NiPd₃Se₄ (P4₂/m, no. 84) was studied in r2SCAN, where its colour CIELAB (L*) equals 74, its colour CIELAB (a*) equals 1, its colour CIELAB (b*) equals 0.00 and its colour CIELAB (C*) equals 1.

LaAu₂ZnAl₂ (P-3m1, no. 164) was studied in r2SCAN, where its colour CIELAB (L*) equals 79, its colour CIELAB (a*) equals 3, its colour CIELAB (b*) equals 0.00 and its colour CIELAB (C*) equals 3.

Within r2SCAN, Sc₃Hg₄Cd (R-3m, no. 166) is found to have a colour CIELAB (L*) of 78, a colour CIELAB (a*) of 0.00, a colour CIELAB (b*) of 4 and a colour CIELAB (C*) of 4.

Within r2SCAN+rVV10, Ra₄Pd (P2/m, no. 10) is found to have a colour CIELAB (L*) of 81, a colour CIELAB (a*) of -3, a colour CIELAB (b*) of 3 and a colour CIELAB (C*) of 4.

Sr₃ScV₂O₉ (P-3m1, no. 164) was studied in r2SCAN+U, where its colour CIELAB (L*) equals 52, its colour CIELAB (a*) equals -2, its colour CIELAB (b*) equals -10 and its colour CIELAB (C*) equals 10.

Within r2SCAN, Y₃NbAl₈ (R3m, no. 160) is found to have a colour CIELAB (L*) of 81, a colour CIELAB (a*) of 0.00, a colour CIELAB (b*) of 2 and a colour CIELAB (C*) of 2.

Ti₃TaGa₂C₂ (P3m1, no. 156) was studied in r2SCAN, where its colour CIELAB (L*) equals 75, its colour CIELAB (a*) equals 1, its colour CIELAB (b*) equals -1 and its colour CIELAB (C*) equals 1.

RhAuAl2 (Amm2) was studied in r2SCAN, where its colour CIELAB (L*) equals 79, its colour CIELAB (a*) equals -1, its colour CIELAB (b*) equals 5 and its colour CIELAB (C*) equals 5.

Ni3CuGe2 (Imma) was studied in r2SCAN, where its colour CIELAB (L*) equals 77, its colour CIELAB (a*) equals -1, its colour CIELAB (b*) equals 7 and its colour CIELAB (C*) equals 7.

Within r2SCAN, CaAu₂ (P6/mmm, no. 191) is found to have a colour CIELAB (L*) of 79, a colour CIELAB (a*) of -10, a colour CIELAB (b*) of 10 and a colour CIELAB (C*) of 14.

Li₂AgBi (F-43m, no. 216) was studied in r2SCAN, where its colour CIELAB (L*) equals 69, its colour CIELAB (a*) equals 3, its colour CIELAB (b*) equals -3 and its colour CIELAB (C*) equals 4.

Within r2SCAN, Zr₄BN₂ (Cmcm, no. 63) is found to have a colour CIELAB (L*) of 74, a colour CIELAB (a*) of 3, a colour CIELAB (b*) of 2 and a colour CIELAB (C*) of 4.

Within r2SCAN, YScAs (I4/mmm) is found to have a colour CIELAB (L*) of 64, a colour CIELAB (a*) of 7, a colour CIELAB (b*) of -1 and a colour CIELAB (C*) of 7.

Within r2SCAN, VNi₁₅Ge₄ (P4/mmm, no. 123) is found to have a colour CIELAB (L*) of 86, a colour CIELAB (a*) of -1, a colour CIELAB (b*) of 6 and a colour CIELAB (C*) of 6.

DyRh₃Si₂ (P6/mmm, no. 191) was studied in r2SCAN, where its colour CIELAB (L*) equals 84, its colour CIELAB (a*) equals -8, its colour CIELAB (b*) equals 20 and its colour CIELAB (C*) equals 21.

Mg4RuIrGe2 (P-6m2) was studied in r2SCAN, where its colour CIELAB (L*) equals 76, its colour CIELAB (a*) equals -2, its colour CIELAB (b*) equals 4 and its colour CIELAB (C*) equals 4.

BaCaRu₂Ge₂ (P4mm, no. 99) was studied in r2SCAN, where its colour CIELAB (L*) equals 71, its colour CIELAB (a*) equals 0.00, its colour CIELAB (b*) equals 6 and its colour CIELAB (C*) equals 6.

Within r2SCAN, CuSeS (Pmn2₁, no. 31) is found to have a colour CIELAB (L*) of 53, a colour CIELAB (a*) of 3, a colour CIELAB (b*) of -15 and a colour CIELAB (C*) of 15.

Within r2SCAN, Pt2Ge (Pnma) is found to have a colour CIELAB (L*) of 80, a colour CIELAB (a*) of -1, a colour CIELAB (b*) of 3 and a colour CIELAB (C*) of 4.

Fe₃Sn (Pm-3m, no. 221) was studied in r2SCAN, where its colour CIELAB (L*) equals 83, its colour CIELAB (a*) equals 0.00, its colour CIELAB (b*) equals 13 and its colour CIELAB (C*) equals 13.

Within r2SCAN, LaRh₂Ga₃ (Cmcm, no. 63) is found to have a colour CIELAB (L*) of 77, a colour CIELAB (a*) of -1, a colour CIELAB (b*) of 10 and a colour CIELAB (C*) of 10.

HfTaIr₆ (P4/mmm, no. 123) was studied in r2SCAN, where its colour CIELAB (L*) equals 77, its colour CIELAB (a*) equals -1, its colour CIELAB (b*) equals -6 and its colour CIELAB (C*) equals 6.

DyMgSn (I4/mmm, no. 139) was studied in r2SCAN, where its colour CIELAB (L*) equals 73, its colour CIELAB (a*) equals -2, its colour CIELAB (b*) equals 2 and its colour CIELAB (C*) equals 3.

Within r2SCAN, Sc₂Pd₃Cu₃ (Pmmm, no. 47) is found to have a colour CIELAB (L*) of 79, a colour CIELAB (a*) of -3, a colour CIELAB (b*) of 0.00 and a colour CIELAB (C*) of 3.